Calculated properties

r2SCAN+D3(BJ)-ATM gives a tin dopant on a titanium site (Sn_Ti) in Au₂Ti in I4/mmm, tetragonal (11.1% Sn-doped) an electronic DOS in a window of about ±0.4 eV centered on the Fermi energy of 0.522 states/eV per atom, a spin polarisation of the electronic states near the Fermi level of 38.55 %, a total spin magnetic moment of the cell of 4.53 μ_B and a maximum spin magnetic moment on a single atom of 0.550 μ_B. DFT-r2SCAN gives a manganese dopant on an iron site (Mn_Fe) in skutterudite EuFe₄P₁₂ (substituted fraction x = 1/8) an electronic DOS in a window of about ±0.4 eV centered on the Fermi energy of 0.335 states/eV per atom, a spin polarisation of the electronic states near the Fermi level of 22.56 %, a total spin magnetic moment of the cell of 15.21 μ_B and a maximum spin magnetic moment on a single atom of 6.309 μ_B. HISS gives Mo₁₂PtSi₃ in Pmmm, orthorhombic an electronic DOS in a window of about ±0.4 eV centered on the Fermi energy of 0.382 states/eV per atom. HISS predicts that a germanium dopant on a tin site (Ge_Sn) (site 2 of 3) in AgLa₂Pt₃Sn₄ in P-4m2, tetragonal (substituted fraction x = 1/16) has an electronic DOS in a window of about ±0.4 eV centered on the Fermi energy of 0.330 states/eV per atom. r2SCAN+SOC gives a bismuth atom occupying an aluminum lattice site in Cu3Al in Pmmn, orthorhombic (1 in 8) an electronic DOS in a window of about ±0.4 eV centered on the Fermi energy of 0.292 states/eV per atom. DFT-PBEsol predicts that a molybdenum dopant on a ruthenium site (Mo_Ru) in CsCl-type RuV (substituted fraction x = 1/16) has an electronic DOS in a window of about ±0.4 eV centered on the Fermi energy of 1.377 states/eV per atom. PBEsol+SOC gives a neutral O vacancy (next to 1 Mn, 1 Sb and 1 Sn) in MnSn2SbO8 in Cmmm (24-atom cell) an electronic DOS in a window of about ±0.4 eV centered on the Fermi energy of 0.091 states/eV per atom, a total spin magnetic moment of the cell of 7.997 μ_B, a maximum spin magnetic moment on a single atom of 3.564 μ_B and a maximum absolute site-resolved orbital moment m_orb of 0.013 μ_B. DFT-PBEsol predicts that a chromium dopant on a vanadium site (Cr_V) in Ni₉Sc₂V in P4/mmm, tetragonal (substituted fraction x = 1/4) has an electronic DOS in a window of about ±0.4 eV centered on the Fermi energy of 0.744 states/eV per atom. DFT (LDA) gives the neutral platinum vacancy (V_Pt) in Pd₃Pt₃Ti₂ in P6₃/mmc, hexagonal (supercell size: 48 atoms) an electronic DOS in a window of about ±0.4 eV centered on the Fermi energy of 0.416 states/eV per atom. DFT-HSE06 gives O substituting for N (site 3 of 6) in In7N6As in P1 (1 in 12) an electronic DOS in a window of about ±0.4 eV centered on the Fermi energy of 0.061 states/eV per atom. optB88-vdW predicts that Ga₄IrLa₂Rh₃ in C222, orthorhombic has an electronic DOS in a window of about ±0.4 eV centered on the Fermi energy of 0.509 states/eV per atom. DFT-r2SCAN gives the neutral platinum vacancy (V_Pt) (next to 6 Pt, 5 Rh and 1 Ru) in Pt₆Rh₂Ru in C2/m, monoclinic (supercell size: 36 atoms) an electronic DOS in a window of about ±0.4 eV centered on the Fermi energy of 1.368 states/eV per atom. r2SCAN+D3(BJ)-ATM gives Au₁₂CuIn₃ in Amm2, orthorhombic an electronic DOS in a window of about ±0.4 eV centered on the Fermi energy of 0.292 states/eV per atom. DFT-HSE06 predicts that KNb₂O₆Sr in Cmmm, orthorhombic has an electronic DOS in a window of about ±0.4 eV centered on the Fermi energy of 0.159 states/eV per atom. rev-vdW-DF2 gives Sr8AsP5 in I-4 an electronic DOS in a window of about ±0.4 eV centered on the Fermi energy of 0.879 states/eV per atom. DFT-PBEsol predicts that a neutral Te vacancy in Sc2SbTe in R3m (28-atom cell) has an electronic DOS in a window of about ±0.4 eV centered on the Fermi energy of 0.646 states/eV per atom. AM05 predicts that the neutral aluminum vacancy (V_Al) in Al₂Au₄MgY in R-3m, rhombohedral (supercell size: 32 atoms) has an electronic DOS in a window of about ±0.4 eV centered on the Fermi energy of 0.372 states/eV per atom. rVV10 gives a copper dopant on a zinc site (Cu_Zn) (8-fold site) in BaMg₆Zn₄ in P-6m2, hexagonal (substituted fraction x = 1/12) an electronic DOS in a window of about ±0.4 eV centered on the Fermi energy of 0.436 states/eV per atom. DFT-PBEsol gives FeHf₂Ir in P4/mmm, tetragonal an electronic DOS in a window of about ±0.4 eV centered on the Fermi energy of 0.616 states/eV per atom, a spin polarisation of the electronic states near the Fermi level of 32.99 % and a maximum spin magnetic moment on a single atom of 1.044 μ_B. vdW-DF2 predicts that Ge₃IrSr in I4mm, tetragonal has an electronic DOS in a window of about ±0.4 eV centered on the Fermi energy of 0.367 states/eV per atom. DFT-r2SCAN gives a neutral aluminum antisite on the titanium site (Al_Ti) (next to 2 Al, 4 Au and 6 Ti) in AlAu₂Ti₅ in I4/mmm, tetragonal (supercell size: 32 atoms) an electronic DOS in a window of about ±0.4 eV centered on the Fermi energy of 0.934 states/eV per atom. DFT-r2SCAN gives Lu2Sc2CS3 in Cmmm an electronic DOS in a window of about ±0.4 eV centered on the Fermi energy of 0.288 states/eV per atom and a formation energy referenced to the Cmmm phases of Sc₄CS₃ and Lu₄CS₃ of 24.48 meV/atom. HISS gives the neutral magnesium vacancy (V_Mg) in InMgSc₂ in Fm-3m, cubic (supercell size: 32 atoms) an electronic DOS in a window of about ±0.4 eV centered on the Fermi energy of 0.609 states/eV per atom. DFT-r2SCAN predicts that AuGe₂Zr in P4/mmm, tetragonal has an electronic DOS in a window of about ±0.4 eV centered on the Fermi energy of 0.409 states/eV per atom.